Calculated properties

[LAK on r2SCAN geometries] amorphous In-Zn oxide (In:Zn = 1:3), O atom (bonded to 2 In and 1 Zn; 3.93 Å from the defect) at an O vacancy (charge 0; the missing O was bonded to 1 In and 3 Zn; nearest metals Zn at 1.6 Å, Zn at 1.8 Å, In at 1.9 Å, Zn at 3.1 Å and Zn at 3.2 Å) (remark: such values missed their lab check; a learned potential made the glass; it may ionize in a larger cell): quadrupole coupling C_Q of ¹⁷O = 3.76 MHz
[LAK on r2SCAN geometries] amorphous In-Ga-O with In:Ga = 1:5, O atom (bonded to 3 Ga at 1.81 to 1.98 Å) (the higher in coupling of 2 such), quenched structure 2, no defects (remark: such values missed their lab check; a learned potential made the glass): quadrupole coupling C_Q of ¹⁷O = 3.35 MHz
[r2SCAN] a-In–Ga–Zn–O with cation ratio In:Ga:Zn = 2:1:1, O atom (bonded to 3 In and 1 Zn; 3.56 Å from the defect) at an O vacancy holding one H (charge +1; as H on metal; the missing O was bonded to 2 In and 2 Zn; nearest metals Zn at 2.0 Å, In at 2.2 Å, In at 2.2 Å, Zn at 2.5 Å and Zn at 3.5 Å) (remark: such values missed their lab check; a learned potential made the glass): quadrupole coupling C_Q of ¹⁷O = -2.97 MHz, field-gradient asymmetry η = 0.34
[LAK on r2SCAN geometries] amorphous In-Ga-Zn oxide (In:Ga:Zn = 3:1:2), O atom (bonded to 2 In and 2 Zn; 2.97 Å from the defect) at interstitial H (charge +1; as a hydroxyl; nearest metals Zn at 2.3 Å, Zn at 2.3 Å, In at 2.6 Å, In at 2.9 Å and In at 3.0 Å) (remark: such values missed their lab check; a learned potential made the glass): quadrupole coupling C_Q of ¹⁷O = -2.03 MHz
[HSE06 on r2SCAN geometries] low-density a-InGaZnO4 (ρ = 5.53 g/cm³), O atom (bonded to 2 In and 1 Ga; 3.74 Å from the defect) at an O vacancy holding one H (charge +1; as H on metal; the missing O was bonded to 2 In and 1 Ga; nearest metals Ga at 2.0 Å, In at 2.1 Å, In at 2.7 Å, Ga at 3.0 Å and Zn at 3.3 Å) (remark: such values missed their lab check; a learned potential made the glass): quadrupole coupling C_Q of ¹⁷O = 4.08 MHz
[HSE06 on r2SCAN geometries] a-In–Ga–Zn–O with cation ratio In:Ga:Zn = 1:3:2, O atom (bonded to 2 Ga and 1 Zn; 3.39 Å from the defect) at interstitial H (charge -1; as H on metal; nearest metals Zn at 1.6 Å, In at 2.1 Å, Ga at 2.4 Å, Ga at 3.1 Å and Ga at 3.2 Å) (remark: such values missed their lab check; a learned potential made the glass; usually not the lowest form at this charge; includes a lasting rearrangement of the glass): quadrupole coupling C_Q of ¹⁷O = 5.96 MHz
[LAK on r2SCAN geometries] a-In–Ga–Zn–O with cation ratio In:Ga:Zn = 4:1:1, O atom (of a hydroxyl; neighbours In at 2.12 Å (which has 6 O), Zn at 2.13 Å (5 O), In at 2.31 Å (6 O); H at 0.973 Å; 0.97 Å from the defect) at interstitial H (charge -1; as a hydroxyl; nearest metals In at 2.5 Å, Zn at 2.6 Å, In at 2.7 Å, In at 2.7 Å and In at 3.0 Å) (remark: such values missed their lab check; a learned potential made the glass; it may ionize in a larger cell; metals trap two of the electrons, and in HSE06 such forms are almost never as stable as charge +1): quadrupole coupling C_Q of ¹⁷O = -6.03 MHz, field-gradient asymmetry η = 0.27
[HSE06 on r2SCAN geometries] amorphous In-Ga-Zn oxide (In:Ga:Zn = 5:1:3), O atom (bonded to 2 In and 2 Zn at 1.98 to 2.17 Å), defect-free, quenched sample 2 (remark: such values missed their lab check; a learned potential made the glass): quadrupole coupling C_Q of ¹⁷O = -0.81 MHz